{"formula": "bare (110) face of tungsten", "case": "reaction [C4H9S]* + Ta(NMe2)5 → NMe2* + [C4H9S]Ta(NMe2)4 (Ta(NMe2)5 = pentakis(dimethylamido)tantalum) at a full inhibitor layer of butanethiol (bound by BuSH → C4H9S* + ½ H2; 6.1 per nm²), A = 1.48 nm², P = 10 Pa", "xc": "transition-state theory on r2SCAN+rVV10", "remark": "not checked against measurements; a surface atom is drawn up, over an unknown barrier; an inhibitor lifts off the surface, over an unknown barrier; from a constrained structure, not a true saddle; with estimated vibrations", "Arrhenius activation energy referenced to the adsorbed state at 250 °C [eV]": 9.96, "log10 of the forward prefactor in s⁻¹ at 250 °C, with the adsorbed state as the initial state": 9.6, "log10 of the rate constant from the adsorbed state in s⁻¹ at 250 °C": -86.3, "log10 of the reaction probability per surface collision at 250 °C": -101.8}
{"formula": "amorphous HfO₂ film surface with an areal OH density of 6.7/nm²", "case": "reaction O-H* + HfCl4 → O-HfCl3* + HCl at a full inhibitor layer of 1,3-dimethylimidazol-2-ylidene (bound by IMe + H* → C5H9N2*; 0.8 per nm²), A = 1.19 nm², P = 10 Pa", "xc": "transition-state theory on r2SCAN+rVV10", "remark": "not checked against measurements; from a constrained structure, not a true saddle; one patch of a glass that a learned potential made; the products lie above the transition state; with estimated vibrations", "Arrhenius activation energy referenced to the adsorbed state at 250 °C [eV]": 1.41, "log10 of the forward prefactor in s⁻¹ at 250 °C, with the adsorbed state as the initial state": 13.1, "log10 of the rate constant from the adsorbed state in s⁻¹ at 250 °C": -0.5, "log10 of the reaction probability per surface collision at 250 °C": 0.0}
{"formula": "α-cristobalite SiO₂(101) (Si-H coverage 4.9 nm⁻²)", "case": "reaction Si-H* + RuO4 → Si-(RuO4·H)*, A = 1.63 nm², P = 10 Pa", "xc": "transition-state theory on ωB97M-V//r2SCAN+rVV10", "remark": "r2SCAN+rVV10 missed its lab check on sticking probabilities; a lower, reacted state exists", "Arrhenius activation energy referenced to the adsorbed state at 250 °C [eV]": 0.51, "log10 of the rate constant from the adsorbed state in s⁻¹ at 250 °C": 7.0, "log10 of the reverse rate constant in s⁻¹ at 250 °C": -31.7, "log10 of the reaction probability per surface collision at 250 °C": -5.9}
{"formula": "bare (111) face of copper", "case": "reaction Ru(EtCp)(dmpd) → C14H19Ru* + H* (by C-H scission; Ru(EtCp)(dmpd) = (2,4-dimethylpentadienyl)(ethylcyclopentadienyl)ruthenium) at a full inhibitor layer of 3-hexyne (bound by hexyne → C6H9* + ½ H2; 2.7 per nm²), less one molecule per cell,, A = 1.48 nm², P = 10 Pa", "xc": "transition-state theory on rev-vdW-DF2//r2SCAN+rVV10", "remark": "not checked against measurements; an unconfirmed saddle; the inhibitors move aside, over an unknown barrier; with estimated vibrations", "Arrhenius activation energy referenced to the adsorbed state at 250 °C [eV]": 1.55, "log10 of the rate constant from the adsorbed state in s⁻¹ at 250 °C": -0.9, "log10 of the reverse rate constant in s⁻¹ at 250 °C": 7.0, "log10 of the reaction probability per surface collision at 250 °C": -13.0}